Calculated properties

PET-OMat-S (machine-learned potential) gives Mn3SnN in R-3m, #166 (remark: doubtful) an atomic volume of 12.3 Å^3/atom. PBE+D3(BJ) gives TaNbW2S8 in Pmm2 an atomic volume of 18.1 Å^3/atom. PBEsol gives Ru4GeSi3 in R3, #146 (-1% biaxial strain in the (0001) plane) a calculated direct band gap of 0.250 eV. PBE0@PBE gives Li2TaNbO6 in R3, #146 a calculated direct band gap of 6.166 eV. SCAN predicts that famatinite Ga3AlAs4 (+3% uniaxial strain along [100], other dimensions held) has an effective mass of electrons of 0.05 mₑ. PBE gives Ta5Nb3C8 in R3m, #160 (+0.75% uniaxial strain along [0001]) a unit-cell parameter a of 3.162 angstrom, a c-axis lattice parameter of 62.54 angstrom, a crystallographic density D_x of 11.77 g/cm3, a mean nearest-neighbor separation of 2.238 angstrom, a shortest Ta–neighbor distance in the first coordination shell of 2.228 angstrom and a distance from Ta to its farthest first-shell neighbor of 2.248 angstrom. PBE+D3(BJ) gives W2Zr2S3Se5 in P3m1, #156 a crystallographic density D_x of 6.864 g/cm3, a mean nearest-neighbor separation of 2.549 angstrom, a unit-cell parameter a of 3.413 angstrom, a c-axis lattice parameter of 24.96 angstrom and a ⟨d⟩ from the Zr site to its 6 NNs of 2.594 angstrom. r2SCAN gives Ge3Si in Cm, #8 a calculated direct band gap of 0.608 eV.